Simulation summary

Compound & Space group & Functional & Result \\
\hline
AsNi2Te2 & P6_3/mmc, #194 & r²SCAN+rVV10 & colour CIELAB (L*) 82; colour CIELAB (a*) -5; colour CIELAB (b*) 7; colour CIELAB (C*) 8 \\
O7Pa2Pu & R-3m, #166 & DFT (r2SCAN) & electron mass (in the ab plane) 4.7 m_e \\
Cl2LaNpO2 & P4mm, #99 & r²SCAN+U & sizes of spin moments (with spin-orbit coupling, Np) 3.28 μB; net spin moment (with spin-orbit coupling) 3.88 μB per formula unit \\
CoCuMg14O16 & Pmmm, #47 & r²SCAN+U & elastic constant (C44) 143 GPa; elastic constant (C55) 139 GPa; elastic constant (C66) 150 GPa \\